{"formula": "InP channel with an a-Ca0.7Si0.3O1.11N0.12 dielectric", "xc": "r2SCAN with hybrid band edges", "remark": "a learned potential made the glass; this method failed its lab check", "valence band offset (hole barrier) [eV]": 1.272}
{"formula": "TiGeO4", "sg": "Cmmm, orthorhombic", "case": "Ti(i), defect formation energy minimized over growth conditions", "xc": "r2SCAN with HSE06 band edges", "remark": "further charges may be stable", "E_form (E_F at midgap) [eV]": -1.67}
{"formula": "MnFeAl", "sg": "I4mm, tetragonal", "xc": "DFT (r2SCAN)", "Weiss constant θ [K]": 671}
{"formula": "RbPdH", "sg": "Cmcm", "xc": "r2SCAN shifted to the HSE06 gap", "direct absorption coefficient at 589 nm [per μm]": 3.8}